Calculated properties

Formula; Symmetry; Case; Functional; Remark; Work function φ [eV]; measured
MoGeSi(100); I4mm; 8.2 Å thick; LDA; -; 4.98; -
VSi2; -; (001) film, thickness t ≈ 10 Å; SCAN; -; 4.21; -
MoN(11-20); P63/mmc; 7.1 Å thick; LDA; -; 4.73; MoN (phase not stated): work function = 5.33 eV (capacitor top electrode material)
FeNiB; -; (010) film, ~8 Å thick ({100} of the parent tetragonal lattice), outermost Fe replaced by Co; PBEsol; -; 4.33; -
TiGeSi(100); Fdd2; 6.2 Å thick; LDA; -; 4.09; -
MnFe(110); Pm-3m; 11.6 Å thick; LDA; doubtful; 5.14; -
Hf2P2S; P-3m1; (11-20) surface, 3.8 Å film; PBEsol; -; 4.53; -
Sn2SiC; R3m; (11-20) surface, 5.8 Å film; LDA; -; 4.77; -
Heusler TiCo2Sn; Fm-3m; (110) surface, 4.2 Å film; PBEsol; -; 4.18; -
Ni(001); -; 5.3 Å thick; PBE; -; 4.88; work function = 5.22 eV ((001) face)
NbWO4; Cmmm; (010) surface, 14.1 Å film; LDA; -; 5.23; -
TaNb2N3(11-20); P-6m2; 7.3 Å thick; PBEsol; -; 4.24; -
NiSi; -; (001) film, approximately 11 Å thick, with Ti on the outermost Ni sites; PBEsol; -; 3.99; -
TiMo3Te8; Pm; sheet, 1 layer; LDA; doubtful; 5.09; -
L12 TaCo3; Pm-3m; (111) surface, 10.4 Å film; RPBE; -; 4.77; -
Re2C(10-10); P63/mmc; 5.0 Å thick; r2SCAN; -; 4.73; -